Simulation summary

According to r²SCAN, KBeScS3 (Cmcm) has an average QTAIM atomic volume of K of 20.9 Å³, an average QTAIM atomic volume of Be of 2.1 Å³, an average QTAIM atomic volume of Sc of 9.8 Å³ and an average QTAIM atomic volume of S of 31.7 Å³. According to r²SCAN, LaMnGa4 (#63) has an average QTAIM atomic volume of La of 22.0 Å³, an average QTAIM atomic volume of Mn of 14.6 Å³ and an average QTAIM atomic volume of Ga of 19.9 Å³. At the r²SCAN level, Ta5SnB2 (#140) shows an average QTAIM atomic volume of Ta of 15.3 Å³, an average QTAIM atomic volume of Sn of 21.7 Å³ and an average QTAIM atomic volume of B of 11.4 Å³. At the r2SCAN+rVV10 level, C12H18N8O2 (#2) shows an average QTAIM atomic volume of C of 8.4 Å³, an average QTAIM atomic volume of H of 4.3 Å³, an average QTAIM atomic volume of O of 15.4 Å³ and an average QTAIM atomic volume of N of 18.0 Å³. At the r²SCAN level, TaW2Mo (#44) shows an average QTAIM atomic volume of Ta of 14.4 Å³, an average QTAIM atomic volume of W of 17.4 Å³ and an average QTAIM atomic volume of Mo of 15.8 Å³. According to r²SCAN, NaH2PO4·H2O (#33) has an average QTAIM atomic volume of Na of 8.8 Å³, an average QTAIM atomic volume of H of 1.7 Å³, an average QTAIM atomic volume of P of 2.9 Å³ and an average QTAIM atomic volume of O of 17.9 Å³. According to r²SCAN, Sc4Ru2PdGa (#166) has an average QTAIM atomic volume of Sc of 10.5 Å³, an average QTAIM atomic volume of Ru of 25.4 Å³, an average QTAIM atomic volume of Pd of 23.1 Å³ and an average QTAIM atomic volume of Ga of 21.1 Å³. At the r²SCAN level, CaAg4Al2 (#139) shows an average QTAIM atomic volume of Ca of 13.5 Å³, an average QTAIM atomic volume of Ag of 22.3 Å³ and an average QTAIM atomic volume of Al of 13.5 Å³. According to r²SCAN, Ag2Au6Ga (#71) has an average QTAIM atomic volume of Ag of 18.3 Å³, an average QTAIM atomic volume of Au of 21.4 Å³ and an average QTAIM atomic volume of Ga of 11.9 Å³. At the r²SCAN level, Nb3AlN (#63) shows an average QTAIM atomic volume of Nb of 16.0 Å³, an average QTAIM atomic volume of Al of 15.3 Å³ and an average QTAIM atomic volume of N of 10.2 Å³. At the r²SCAN level, La6ScZn2 (#12) shows an average QTAIM atomic volume of La of 33.1 Å³, an average QTAIM atomic volume of Sc of 17.9 Å³ and an average QTAIM atomic volume of Zn of 29.8 Å³. According to r2SCAN+rVV10, C16H12N6O2 (P21/c) has an average QTAIM atomic volume of C of 9.0 Å³, an average QTAIM atomic volume of H of 6.1 Å³, an average QTAIM atomic volume of O of 13.3 Å³ and an average QTAIM atomic volume of N of 15.6 Å³.